Compound; Symmetry; Case; Functional; Lowest optical phonon frequency at Γ (imaginary shown as negative) [cm-1]
ZrRuAl₂; F-43m; -; PET-OMAD-S (machine-learned potential); 140.8
RhInBr6; C2; -; LDA; 54.38
TlYTe2; R3m; on the lattice of TlBiTe2; PET-OMat-S (machine-learned potential); 36.39
Ti₂CrN; R-3m; on the lattice of Zr2CrN; r2SCAN; 56.92